First-principles data

Compound  Space group  Theory  Theoretical min. direct gap [eV]
BiSbSe3  C2  LDA  0.493